At the HSE06 ΔSCF on r2SCAN+rVV10 geometries level, a surface F atom (bonded to 2 Al; 0.1 Å above the adsorbate-free surface's top heavy atom) beside reacted CF2 (split into CF (on Al and O) and F (on Al)) on a-Al2O3 (7.2 F/nm²) (adsorbate coverage of 0.90 per nm²) (remark: its lab check passed, but had no case like this; one small patch, and a learned potential made the glass; the surface is metastable, as it has a lower form; other products may be lower) shows a F 1s core ionization energy (relative to the vacuum level of the surface with no adsorbate, calibrated using one experimental peak) of 692.92 eV.

At the PBEsol on r2SCAN+rVV10 geometries level, perovskite BaTiO3 with 1 In for Ti and 1 F for O in 8 formula units (lowest arrangement found, stress-free, space group P1, pseudocubic axes a ≤ b ≤ c) (remark: not checked against measurements) shows a mean F Born charge Z* parallel to a of -1.20 e, an average Z*bb(F) of -1.32 e and a mean Born effective charge Z*cc of F of -2.53 e.

At the HSE06 on r2SCAN+rVV10 geometries level, Be-doped polar orthorhombic Hf0.5Zr0.5O2 (Pca2₁) with Be on 3.12% of cation sites and charge-compensating vacancies on 1.56% of O sites (ε = +2% (biaxial), (111) film, Zr16Hf15BeO63 SQS supercell, uniform P reversal, oxygen moving across the cation planes via a Pbcm structure) (remark: not checked against measurements) shows a transition-state energy for polarization switching, relative to the initial polar state of 184.7 meV per formula unit.

At the RPBE on r2SCAN geometries level, vacancy-mediated migration of W in PtAl2 (space group Fm-3m, No. 225) (substitutional on the Al site, paired with V_Al) (remark: not checked against measurements; activation energies built on it missed their lab check) shows a 3D migration barrier of 1.53 eV and an energy of the highest solute–vacancy exchange transition state above the lowest-energy solute–vacancy pair of 1.53 eV.